Calculated properties

Within r2SCAN, orthorhombic Fe3B (Pnma) is found to have a lowest antisite pair formation energy of 2.44 eV. Ag₄Zn₄Sn₃O₁₂ (P3m1) was studied in HSE06, where its lowest antisite pair formation energy equals 1.74 eV. AcIrSe₃ (Pnma) (elements: metals) was studied in r2SCAN, where its lowest antisite pair formation energy equals 3.74 eV. Sm₄Ru₇Ge₆ (Im3̄m) (elements: metals) was studied in r2SCAN, where its lowest antisite pair formation energy equals 1.43 eV.